- baddeleyite (ZrO₂), Va(O)–Al(Zr) complex, charge 0, spin 1/2, on the O site with 3 Zr at a mean 2.09 Å, about C1 symmetry, nucleus: Zr with 6 O at 2.04 to 2.26 Å, with the most spin: DFT-HSE06 (remark: hardly checked against measurements for such a metal; much of the isotropic part may be the PAW potential's error; the isotropic part is numerically unsure by about 3 MHz; the orbital term is left out, and may be large; the isotropic part lacks core polarization) isotropic ⁹¹Zr HFCC -93.0 MHz
- ZrSiO4 (I41/amd), N on O's site next to a vacancy of O, charge +2, spin 1/2, about Cs symmetry, nucleus: Zr with 6 O at 2.05 to 2.33 Å and 1 N at 2.23 Å, 2.23 Å from the atom with the most spin: PBEsol on HSE06 geometries (remark: the isotropic part is numerically unsure by about 3 MHz; the isotropic part lacks core polarization) isotropic ⁹¹Zr HFCC 12.6 MHz
- ordered Hf₀.₅Zr₀.₅O₂ (Pc, no. 7), Y(Hf)–W(Hf) complex, polar orthorhombic phase, Hf and Zr in alternate (001) planes, charge 0, spin 1/2, about C1 symmetry, nucleus: Zr with 7 O at 2.03 to 2.27 Å, 3.49 Å from the atom with the most spin: DD-PBE0 on HSE06 geometries (remark: hardly checked against measurements for such a metal; the isotropic part is numerically unsure by about 3 MHz; the isotropic part lacks core polarization) isotropic ⁹¹Zr HFCC -8.03 MHz
- alpha-Al₂O₃, Zr(Al)–La(Al) complex, charge -1, spin 1, about C1 symmetry, nucleus: Zr with 6 O at 2.08 to 2.24 Å, part of the defect and with the most spin: r²SCAN on HSE06 geometries (remark: hardly checked against measurements for such a metal; much of the isotropic part may be the PAW potential's error; the isotropic part is numerically unsure by about 3 MHz; the orbital term is left out, and may be large; the isotropic part lacks core polarization; in a test radical the isotropic part was over 25% off the all-electron value) isotropic ⁹¹Zr HFCC 43.2 MHz
- m-HfO₂, Zr(Hf)–Nb(Hf) complex, charge 0, spin 1/2, about C1 symmetry, nucleus: Zr with 7 O at 2.04 to 2.27 Å, part of the defect, 3.92 Å from the atom with the most spin: DD-PBE0 on HSE06 geometries (remark: hardly checked against measurements for such a metal; the isotropic part is numerically unsure by about 3 MHz; the isotropic part lacks core polarization) isotropic ⁹¹Zr HFCC -0.83 MHz
- wurtzite AlN (P63mc), Ti on Al's site next to Zr on Al's site, charge +1, spin 1/2, about Cs symmetry, nucleus: Zr with 5 N at 2.03 to 2.87 Å, part of the defect, 3.12 Å from the atom with the most spin: r²SCAN on HSE06 geometries (remark: hardly checked against measurements for such a metal; the isotropic part is numerically unsure by about 3 MHz; the isotropic part lacks core polarization; in a test radical the isotropic part was over 25% off the all-electron value) isotropic ⁹¹Zr HFCC 8.29 MHz